Relaxed structures from a DFT study of a neutral Pb atom on Si's site in clean Si(001)-2×1, with its top layer of As

They can include metastable forms and reference structures, such as a clean host or a free molecule. Learned potentials proposed many of the starting structures, and made any amorphous part.

A slab (As16H32PbSi207), relaxed in r2SCAN+rVV10 with the first 64 atoms held:
256
Lattice="15.3748 0 0 0 15.3748 0 0 0 32.5" pbc="T T F"
H 1.133 1.922 6
H 2.711 1.922 6
H 4.977 1.922 6
H 6.554 1.922 6
H 8.82 1.922 6
H 10.398 1.922 6
H 12.664 1.922 6
H 14.242 1.922 6
H 1.133 5.766 6
H 2.711 5.766 6
H 4.977 5.766 6
H 6.554 5.766 6
H 8.82 5.766 6
H 10.398 5.766 6
H 12.664 5.766 6
H 14.242 5.766 6
H 1.133 9.609 6
H 2.711 9.609 6
H 4.977 9.609 6
H 6.554 9.609 6
H 8.82 9.609 6
H 10.398 9.609 6
H 12.664 9.609 6
H 14.242 9.609 6
H 1.133 13.453 6
H 2.711 13.453 6
H 4.977 13.453 6
H 6.554 13.453 6
H 8.82 13.453 6
H 10.398 13.453 6
H 12.664 13.453 6
H 14.242 13.453 6
Si 0 1.922 6.968
Si 3.844 1.922 6.968
Si 7.687 1.922 6.968
Si 11.531 1.922 6.968
Si 0 5.766 6.968
Si 3.844 5.766 6.968
Si 7.687 5.766 6.968
Si 11.531 5.766 6.968
Si 0 9.609 6.968
Si 3.844 9.609 6.968
Si 7.687 9.609 6.968
Si 11.531 9.609 6.968
Si 0 13.453 6.968
Si 3.844 13.453 6.968
Si 7.687 13.453 6.968
Si 11.531 13.453 6.968
Si 0 0 8.327
Si 3.844 0 8.327
Si 7.687 0 8.327
Si 11.531 0 8.327
Si 0 3.844 8.327
Si 3.844 3.844 8.327
Si 7.687 3.844 8.327
Si 11.531 3.844 8.327
Si 0 7.687 8.327
Si 3.844 7.687 8.327
Si 7.687 7.687 8.327
Si 11.531 7.687 8.327
Si 0 11.531 8.327
Si 3.844 11.531 8.327
Si 7.687 11.531 8.327
Si 11.531 11.531 8.327
Si 1.922 0 9.68
Si 5.766 0 9.688
Si 9.609 0 9.68
Si 13.453 0 9.682
Si 1.922 3.843 9.681
Si 5.766 3.843 9.689
Si 9.609 3.843 9.681
Si 13.453 3.843 9.688
Si 1.922 7.687 9.681
Si 5.766 7.687 9.689
Si 9.609 7.687 9.681
Si 13.453 7.687 9.688
Si 1.922 11.532 9.681
Si 5.765 11.531 9.689
Si 9.609 11.532 9.681
Si 13.453 11.532 9.688
Si 1.922 1.921 11.036
Si 9.609 1.921 11.036
Si 13.453 1.917 11.045
Si 1.922 5.765 11.036
Si 9.609 5.765 11.036
Si 13.453 5.766 11.049
Si 1.922 9.61 11.036
Si 9.609 9.61 11.036
Si 13.453 9.609 11.049
Si 1.922 13.454 11.036
Si 9.609 13.454 11.036
Si 13.453 13.458 11.045
Si 5.765 1.92 11.05
Si 5.766 5.765 11.051
Si 5.766 9.609 11.051
Si 5.765 13.454 11.05
Si 0.005 1.915 12.397
Si 3.836 1.92 12.403
Si 7.695 1.92 12.403
Si 11.525 1.916 12.397
Si 0.008 5.765 12.402
Si 3.835 5.765 12.403
Si 7.696 5.765 12.403
Si 11.523 5.765 12.402
Si 0.008 9.61 12.402
Si 3.835 9.61 12.403
Si 7.696 9.61 12.403
Si 11.523 9.61 12.402
Si 0.006 13.459 12.397
Si 3.836 13.455 12.403
Si 7.695 13.455 12.403
Si 11.525 13.459 12.397
Si 0.014 0 13.766
Si 3.831 0 13.767
Si 7.699 0 13.767
Si 11.515 0 13.766
Si 0.007 3.836 13.752
Si 3.831 3.842 13.761
Si 7.702 3.842 13.761
Si 11.526 3.836 13.752
Si 0.012 7.687 13.762
Si 3.828 7.687 13.762
Si 7.701 7.687 13.762
Si 11.518 7.687 13.761
Si 0.007 11.539 13.752
Si 3.831 11.533 13.762
Si 7.701 11.533 13.761
Si 11.525 11.539 13.752
Si 5.764 0 15.102
Si 13.452 0 15.097
Si 1.912 3.83 15.134
Si 5.767 3.843 15.095
Si 9.62 3.83 15.134
Si 13.454 3.842 15.093
Si 1.92 7.687 15.149
Si 5.764 7.687 15.092
Si 9.61 7.687 15.149
Si 13.452 7.687 15.095
Si 1.912 11.545 15.134
Si 5.767 11.532 15.095
Si 9.62 11.545 15.134
Si 13.454 11.533 15.093
Si 1.924 0 15.157
Si 9.606 0 15.157
Si 5.766 1.924 16.45
Si 13.453 1.923 16.444
Si 5.765 5.767 16.441
Si 13.453 5.764 16.442
Si 5.766 9.608 16.441
Si 13.453 9.611 16.442
Si 5.765 13.451 16.45
Si 13.453 13.452 16.444
Si 1.925 1.923 16.528
Si 9.606 1.923 16.528
Si 1.906 5.746 16.499
Si 9.625 5.746 16.499
Si 1.906 9.629 16.499
Si 9.626 9.629 16.498
Si 1.925 13.452 16.528
Si 9.606 13.452 16.528
Si 11.573 1.923 17.843
Si 15.333 1.923 17.843
Si 3.862 5.738 17.811
Si 7.669 5.738 17.811
Si 11.574 5.765 17.843
Si 15.331 5.765 17.843
Si 3.863 9.637 17.811
Si 7.669 9.637 17.811
Si 11.574 9.61 17.843
Si 15.332 9.61 17.842
Si 11.572 13.451 17.843
Si 15.333 13.452 17.844
Si 3.89 1.925 17.855
Si 7.642 1.925 17.854
Si 3.889 13.45 17.855
Si 7.641 13.45 17.855
Si 3.752 7.688 19.086
Si 7.783 7.688 19.085
Si 3.911 0 19.214
Si 7.624 0 19.215
Si 11.592 0 19.2
Si 15.317 0 19.201
Si 3.906 3.847 19.221
Si 7.622 3.847 19.221
Si 11.591 3.845 19.205
Si 15.311 3.845 19.204
Si 11.613 7.687 19.207
Si 15.296 7.688 19.207
Si 3.906 11.528 19.221
Si 7.622 11.528 19.221
Si 11.591 11.53 19.205
Si 15.311 11.53 19.204
Si 1.923 0 20.439
Si 9.612 0 20.439
Si 1.917 3.843 20.443
Si 9.61 3.843 20.442
Si 1.885 7.687 20.448
Si 9.651 7.687 20.448
Si 1.917 11.531 20.442
Si 9.609 11.531 20.442
Si 5.767 0 20.709
Si 13.454 0 20.676
Si 5.764 3.811 20.721
Si 13.451 3.844 20.686
Pb 5.768 7.687 20.741
Si 13.455 7.687 20.684
Si 13.451 11.531 20.686
Si 5.764 11.564 20.721
Si 1.919 1.921 21.746
Si 9.611 1.921 21.745
Si 1.92 13.454 21.745
Si 9.612 13.454 21.745
Si 1.935 5.76 21.755
Si 9.596 5.76 21.755
Si 1.935 9.615 21.755
Si 9.595 9.615 21.755
Si 5.765 1.902 22.125
Si 13.452 1.917 22.088
Si 13.454 5.768 22.092
Si 13.453 9.607 22.093
Si 5.766 13.473 22.125
Si 13.453 13.458 22.088
Si 5.766 5.585 22.29
Si 5.765 9.789 22.29
Si 0.162 1.916 23.259
Si 3.655 1.921 23.284
Si 7.875 1.921 23.283
Si 11.368 1.917 23.259
Si 3.639 5.724 23.34
Si 7.892 5.725 23.34
Si 0.17 5.762 23.262
Si 11.362 5.761 23.262
Si 0.169 9.613 23.262
Si 11.361 9.613 23.262
Si 3.639 9.651 23.341
Si 7.891 9.651 23.34
Si 0.163 13.458 23.259
Si 3.656 13.454 23.283
Si 7.876 13.454 23.284
Si 11.369 13.458 23.258
As 0.626 0 24.692
As 3.177 0 24.702
As 8.351 0 24.703
As 10.901 0 24.689
As 0.59 3.833 24.697
As 3.131 3.811 24.746
As 8.402 3.812 24.745
As 10.943 3.833 24.698
As 0.627 7.688 24.694
As 3.176 7.687 24.732
As 8.351 7.688 24.733
As 10.9 7.687 24.692
As 0.59 11.542 24.698
As 10.943 11.542 24.698
As 3.131 11.565 24.746
As 8.403 11.564 24.745

A slab (As16H32PbSi207), relaxed in r2SCAN+rVV10 with the first 64 atoms held:
256
Lattice="15.3748 0 0 0 15.3748 0 0 0 32.5" pbc="T T F"
H 1.133 1.922 6
H 2.711 1.922 6
H 4.977 1.922 6
H 6.554 1.922 6
H 8.82 1.922 6
H 10.398 1.922 6
H 12.664 1.922 6
H 14.242 1.922 6
H 1.133 5.766 6
H 2.711 5.766 6
H 4.977 5.766 6
H 6.554 5.766 6
H 8.82 5.766 6
H 10.398 5.766 6
H 12.664 5.766 6
H 14.242 5.766 6
H 1.133 9.609 6
H 2.711 9.609 6
H 4.977 9.609 6
H 6.554 9.609 6
H 8.82 9.609 6
H 10.398 9.609 6
H 12.664 9.609 6
H 14.242 9.609 6
H 1.133 13.453 6
H 2.711 13.453 6
H 4.977 13.453 6
H 6.554 13.453 6
H 8.82 13.453 6
H 10.398 13.453 6
H 12.664 13.453 6
H 14.242 13.453 6
Si 0 1.922 6.968
Si 3.844 1.922 6.968
Si 7.687 1.922 6.968
Si 11.531 1.922 6.968
Si 0 5.766 6.968
Si 3.844 5.766 6.968
Si 7.687 5.766 6.968
Si 11.531 5.766 6.968
Si 0 9.609 6.968
Si 3.844 9.609 6.968
Si 7.687 9.609 6.968
Si 11.531 9.609 6.968
Si 0 13.453 6.968
Si 3.844 13.453 6.968
Si 7.687 13.453 6.968
Si 11.531 13.453 6.968
Si 0 0 8.327
Si 3.844 0 8.327
Si 7.687 0 8.327
Si 11.531 0 8.327
Si 0 3.844 8.327
Si 3.844 3.844 8.327
Si 7.687 3.844 8.327
Si 11.531 3.844 8.327
Si 0 7.687 8.327
Si 3.844 7.687 8.327
Si 7.687 7.687 8.327
Si 11.531 7.687 8.327
Si 0 11.531 8.327
Si 3.844 11.531 8.327
Si 7.687 11.531 8.327
Si 11.531 11.531 8.327
Si 1.922 0 9.673
Si 5.766 0 9.689
Si 9.609 0 9.679
Si 13.452 0 9.689
Si 1.922 3.843 9.679
Si 5.766 3.843 9.689
Si 9.609 3.844 9.681
Si 13.453 3.843 9.689
Si 1.922 7.687 9.679
Si 5.766 7.687 9.69
Si 9.609 7.687 9.681
Si 13.453 7.687 9.69
Si 1.922 11.531 9.679
Si 5.766 11.531 9.689
Si 9.609 11.531 9.681
Si 13.453 11.531 9.689
Si 1.922 1.917 11.027
Si 9.609 1.921 11.035
Si 1.922 5.766 11.033
Si 9.609 5.766 11.037
Si 1.922 9.609 11.034
Si 9.609 9.609 11.037
Si 1.922 13.458 11.027
Si 9.609 13.454 11.035
Si 5.767 1.921 11.052
Si 13.452 1.921 11.052
Si 5.765 5.765 11.052
Si 13.453 5.765 11.052
Si 5.765 9.61 11.052
Si 13.453 9.61 11.052
Si 5.767 13.453 11.052
Si 13.452 13.453 11.052
Si 0.014 1.916 12.396
Si 3.83 1.916 12.396
Si 7.699 1.921 12.404
Si 11.52 1.921 12.404
Si 0.011 5.765 12.402
Si 3.833 5.765 12.402
Si 7.697 5.765 12.404
Si 11.522 5.765 12.404
Si 0.011 9.61 12.402
Si 3.833 9.61 12.402
Si 7.697 9.61 12.404
Si 11.522 9.61 12.404
Si 0.014 13.459 12.396
Si 3.83 13.459 12.396
Si 7.699 13.454 12.404
Si 11.52 13.454 12.404
Si 0.015 0 13.764
Si 3.829 0 13.764
Si 7.703 0 13.766
Si 11.516 0 13.766
Si 0.024 3.835 13.751
Si 3.82 3.836 13.751
Si 7.703 3.842 13.763
Si 11.516 3.843 13.763
Si 0.016 7.687 13.762
Si 3.827 7.687 13.762
Si 7.7 7.687 13.764
Si 11.518 7.687 13.764
Si 0.024 11.539 13.751
Si 3.82 11.539 13.751
Si 7.703 11.532 13.763
Si 11.516 11.532 13.764
Si 5.766 0 15.095
Si 13.453 0 15.095
Si 5.754 3.828 15.073
Si 13.465 3.828 15.073
Si 5.763 7.687 15.091
Si 13.456 7.687 15.092
Si 5.754 11.546 15.073
Si 13.465 11.546 15.073
Si 1.922 0 15.154
Si 9.609 0 15.158
Si 1.922 3.841 15.152
Si 9.609 3.847 15.159
Si 1.922 7.687 15.155
Si 9.609 7.687 15.152
Si 1.922 11.534 15.153
Si 9.609 11.528 15.159
Si 5.765 1.921 16.442
Si 13.454 1.921 16.442
Si 5.747 5.744 16.413
Si 13.471 5.744 16.413
Si 5.747 9.631 16.413
Si 13.471 9.631 16.413
Si 5.765 13.454 16.442
Si 13.453 13.454 16.442
Si 1.922 1.921 16.528
Si 9.609 1.923 16.531
Si 1.922 5.764 16.527
Si 9.609 5.772 16.532
Si 1.922 9.611 16.527
Si 9.609 9.603 16.532
Si 1.922 13.454 16.528
Si 9.609 13.452 16.531
Si 3.889 1.921 17.846
Si 7.642 1.924 17.848
Si 11.577 1.923 17.848
Si 15.329 1.921 17.846
Si 7.613 5.743 17.814
Si 11.606 5.743 17.814
Si 3.889 5.763 17.843
Si 15.329 5.763 17.843
Si 3.89 9.612 17.843
Si 7.613 9.632 17.814
Si 11.606 9.632 17.814
Si 15.329 9.612 17.843
Si 3.889 13.454 17.846
Si 7.642 13.451 17.848
Si 11.577 13.451 17.848
Si 15.329 13.454 17.846
Si 7.43 7.687 19.094
Si 11.789 7.687 19.094
Si 3.909 0 19.208
Si 7.623 0 19.21
Si 11.595 0 19.21
Si 15.308 0 19.208
Si 3.909 3.842 19.206
Si 7.62 3.845 19.213
Si 11.599 3.845 19.212
Si 15.31 3.842 19.206
Si 3.891 7.687 19.206
Si 15.327 7.687 19.205
Si 3.909 11.532 19.206
Si 7.62 11.53 19.213
Si 11.599 11.53 19.213
Si 15.31 11.532 19.206
Si 1.921 0 20.433
Si 9.609 0 20.441
Si 1.922 3.842 20.432
Si 9.61 3.792 20.439
Si 1.921 7.687 20.43
Pb 9.609 7.687 20.425
Si 1.922 11.533 20.432
Si 9.61 11.583 20.44
Si 5.767 0 20.699
Si 13.451 0 20.699
Si 5.763 3.839 20.699
Si 13.455 3.839 20.699
Si 5.72 7.687 20.708
Si 13.499 7.687 20.708
Si 5.763 11.535 20.699
Si 13.455 11.536 20.699
Si 1.922 1.921 21.737
Si 1.922 5.765 21.733
Si 1.922 9.609 21.733
Si 1.922 13.453 21.737
Si 9.609 1.897 21.756
Si 9.609 13.478 21.756
Si 9.609 5.595 21.866
Si 9.609 9.78 21.866
Si 5.769 1.92 22.113
Si 13.45 1.92 22.113
Si 5.768 5.756 22.115
Si 13.451 5.756 22.115
Si 5.768 9.619 22.114
Si 13.451 9.619 22.115
Si 5.769 13.455 22.113
Si 13.45 13.455 22.113
Si 0.177 1.922 23.265
Si 3.667 1.92 23.265
Si 7.863 1.919 23.287
Si 11.356 1.918 23.287
Si 7.843 5.726 23.333
Si 11.376 5.727 23.333
Si 0.179 5.762 23.263
Si 3.665 5.764 23.263
Si 0.179 9.613 23.263
Si 3.665 9.611 23.263
Si 7.842 9.65 23.333
Si 11.376 9.647 23.332
Si 0.177 13.453 23.265
Si 3.667 13.454 23.265
Si 7.863 13.456 23.287
Si 11.356 13.457 23.287
As 0.646 0 24.692
As 3.197 0 24.693
As 8.331 0 24.711
As 10.887 0 24.711
As 0.647 3.843 24.692
As 3.198 3.843 24.692
As 0.646 7.687 24.688
As 3.197 7.687 24.688
As 8.336 7.687 24.709
As 10.884 7.687 24.709
As 0.647 11.532 24.692
As 3.197 11.532 24.691
As 8.326 3.8 24.767
As 10.892 3.8 24.767
As 8.327 11.575 24.767
As 10.893 11.575 24.767

A slab (As16H32PbSi207), relaxed in r2SCAN+rVV10 with the first 64 atoms held:
256
Lattice="15.3748 0 0 0 15.3748 0 0 0 32.5" pbc="T T F"
H 1.133 1.922 6
H 2.711 1.922 6
H 4.977 1.922 6
H 6.554 1.922 6
H 8.82 1.922 6
H 10.398 1.922 6
H 12.664 1.922 6
H 14.242 1.922 6
H 1.133 5.766 6
H 2.711 5.766 6
H 4.977 5.766 6
H 6.554 5.766 6
H 8.82 5.766 6
H 10.398 5.766 6
H 12.664 5.766 6
H 14.242 5.766 6
H 1.133 9.609 6
H 2.711 9.609 6
H 4.977 9.609 6
H 6.554 9.609 6
H 8.82 9.609 6
H 10.398 9.609 6
H 12.664 9.609 6
H 14.242 9.609 6
H 1.133 13.453 6
H 2.711 13.453 6
H 4.977 13.453 6
H 6.554 13.453 6
H 8.82 13.453 6
H 10.398 13.453 6
H 12.664 13.453 6
H 14.242 13.453 6
Si 0 1.922 6.968
Si 3.844 1.922 6.968
Si 7.687 1.922 6.968
Si 11.531 1.922 6.968
Si 0 5.766 6.968
Si 3.844 5.766 6.968
Si 7.687 5.766 6.968
Si 11.531 5.766 6.968
Si 0 9.609 6.968
Si 3.844 9.609 6.968
Si 7.687 9.609 6.968
Si 11.531 9.609 6.968
Si 0 13.453 6.968
Si 3.844 13.453 6.968
Si 7.687 13.453 6.968
Si 11.531 13.453 6.968
Si 0 0 8.327
Si 3.844 0 8.327
Si 7.687 0 8.327
Si 11.531 0 8.327
Si 0 3.844 8.327
Si 3.844 3.844 8.327
Si 7.687 3.844 8.327
Si 11.531 3.844 8.327
Si 0 7.687 8.327
Si 3.844 7.687 8.327
Si 7.687 7.687 8.327
Si 11.531 7.687 8.327
Si 0 11.531 8.327
Si 3.844 11.531 8.327
Si 7.687 11.531 8.327
Si 11.531 11.531 8.327
Si 5.766 -0.001 9.69
Si 9.609 -0.001 9.682
Si 1.921 3.843 9.68
Si 5.765 3.843 9.69
Si 9.609 3.843 9.682
Si 13.454 3.843 9.689
Si 1.921 7.688 9.68
Si 5.765 7.688 9.69
Si 9.609 7.688 9.682
Si 13.454 7.688 9.689
Si 1.919 11.536 9.677
Si 5.766 11.532 9.69
Si 9.608 11.532 9.682
Si 13.455 11.536 9.686
Si 1.92 15.369 9.677
Si 13.455 15.37 9.686
Si 1.914 1.914 11.026
Si 9.609 1.92 11.037
Si 13.461 1.915 11.043
Si 1.92 5.766 11.036
Si 9.611 5.766 11.037
Si 1.914 9.617 11.026
Si 9.609 9.611 11.037
Si 13.461 9.616 11.043
Si 1.922 13.453 11.04
Si 9.609 13.453 11.04
Si 5.765 1.92 11.052
Si 5.764 5.766 11.052
Si 13.456 5.766 11.051
Si 5.765 9.611 11.052
Si 5.766 13.453 11.055
Si 13.453 13.453 11.055
Si 0.01 1.919 12.405
Si 3.822 1.907 12.387
Si 7.696 1.922 12.408
Si 11.534 1.908 12.388
Si 0.01 5.766 12.408
Si 3.832 5.766 12.403
Si 7.696 5.766 12.402
Si 11.526 5.766 12.402
Si 0.01 9.612 12.405
Si 3.822 9.625 12.386
Si 7.696 9.609 12.408
Si 11.534 9.623 12.388
Si 0.009 13.453 12.408
Si 3.835 13.453 12.408
Si 7.696 13.453 12.41
Si 11.522 13.453 12.408
Si 3.81 3.822 13.738
Si 11.537 3.824 13.739
Si 3.809 7.709 13.738
Si 11.536 7.707 13.739
Si 0.014 -0.001 13.769
Si 3.828 0 13.768
Si 7.7 0.001 13.771
Si 11.518 0 13.768
Si 0.016 3.841 13.766
Si 7.703 3.847 13.766
Si 0.015 7.69 13.767
Si 7.701 7.684 13.766
Si 0.016 11.532 13.768
Si 3.83 11.531 13.768
Si 7.702 11.53 13.77
Si 11.519 11.531 13.768
Si 5.764 0.001 15.103
Si 13.453 -0.001 15.1
Si 5.738 3.816 15.06
Si 9.639 3.819 15.121
Si 13.457 3.841 15.097
Si 5.736 7.715 15.061
Si 9.638 7.712 15.121
Si 13.455 7.69 15.097
Si 5.766 11.53 15.103
Si 13.455 11.532 15.1
Si 1.922 -0.001 15.16
Si 9.609 0.002 15.16
Si 1.922 3.842 15.158
Si 1.921 7.689 15.158
Si 1.923 11.532 15.16
Si 9.61 11.529 15.16
Si 5.585 5.765 16.318
Si 13.455 1.921 16.449
Si 9.781 5.765 16.411
Si 13.479 5.765 16.446
Si 13.455 9.61 16.449
Si 1.922 1.921 16.533
Si 5.762 1.923 16.455
Si 9.611 1.923 16.537
Si 1.902 5.765 16.535
Si 1.922 9.61 16.533
Si 5.762 9.609 16.455
Si 9.612 9.608 16.537
Si 1.923 13.453 16.535
Si 5.766 13.453 16.452
Si 9.61 13.453 16.533
Si 13.454 13.453 16.45
Si 3.885 1.918 17.856
Si 7.643 1.877 17.859
Si 11.577 1.918 17.852
Si 15.331 1.921 17.853
Si 3.847 5.765 17.856
Pb 7.636 5.767 17.856
Si 11.623 5.765 17.852
Si 15.333 5.766 17.856
Si 3.885 9.613 17.856
Si 11.578 9.614 17.852
Si 15.331 9.61 17.852
Si 7.643 9.654 17.859
Si 3.889 13.453 17.856
Si 7.644 13.453 17.856
Si 11.575 13.453 17.852
Si 15.332 13.453 17.853
Si 15.313 0 19.215
Si 3.911 3.838 19.218
Si 11.591 3.839 19.211
Si 15.311 3.841 19.215
Si 3.914 7.693 19.217
Si 11.595 7.692 19.21
Si 15.315 7.69 19.216
Si 3.906 11.533 19.22
Si 11.592 11.533 19.216
Si 15.31 11.531 19.214
Si 7.622 11.555 19.223
Si 3.91 15.373 19.219
Si 7.626 15.351 19.223
Si 11.595 15.373 19.215
Si 7.619 3.668 19.35
Si 7.623 7.864 19.351
Si 1.923 -0.001 20.446
Si 1.923 3.84 20.447
Si 1.927 7.691 20.446
Si 1.919 11.532 20.447
Si 9.632 3.815 20.488
Si 9.637 7.716 20.487
Si 9.61 11.534 20.453
Si 9.615 15.372 20.452
Si 13.453 -0.001 20.7
Si 13.449 3.841 20.699
Si 13.453 7.69 20.699
Si 5.762 11.534 20.713
Si 13.45 11.531 20.7
Si 5.764 15.372 20.713
Si 5.737 3.811 20.753
Si 5.74 7.72 20.753
Si 1.924 5.766 21.748
Si 1.926 1.918 21.755
Si 9.636 1.901 21.787
Si 9.604 5.766 21.754
Si 1.926 9.612 21.755
Si 9.636 9.63 21.787
Si 1.919 13.453 21.752
Si 9.613 13.453 21.761
Si 13.451 1.919 22.114
Si 5.768 5.766 22.126
Si 13.451 5.765 22.107
Si 13.452 9.611 22.115
Si 5.76 13.453 22.127
Si 13.448 13.453 22.111
Si 5.747 1.898 22.158
Si 5.747 9.632 22.158
Si 0.172 1.919 23.272
Si 3.653 1.904 23.306
Si 7.867 1.915 23.291
Si 11.373 1.904 23.31
Si 0.173 5.766 23.269
Si 3.665 5.766 23.281
Si 7.865 5.767 23.287
Si 11.357 5.765 23.275
Si 0.172 9.611 23.272
Si 3.653 9.627 23.306
Si 7.867 9.616 23.291
Si 11.373 9.627 23.31
Si 0.167 13.453 23.272
Si 3.658 13.453 23.287
Si 7.865 13.454 23.287
Si 11.36 13.452 23.287
As 0.638 3.845 24.697
As 3.186 3.845 24.712
As 8.343 3.842 24.711
As 10.893 3.845 24.71
As 0.635 7.687 24.699
As 3.183 7.687 24.71
As 8.34 7.689 24.713
As 10.89 7.686 24.709
As 0.623 11.534 24.703
As 3.17 11.543 24.725
As 8.343 11.537 24.719
As 10.896 11.547 24.734
As 0.62 15.372 24.705
As 3.167 15.363 24.724
As 8.34 15.369 24.721
As 10.892 15.359 24.733
